First-principles data

## ordered PbS0.5Se0.5 (space group No. 166), (11-20) surface, d_slab = 6.5 Å
DFT-LDA results
remark: doubtful: it includes the strain energy of another functional's geometry
surface energy σ: 0.7 J/m²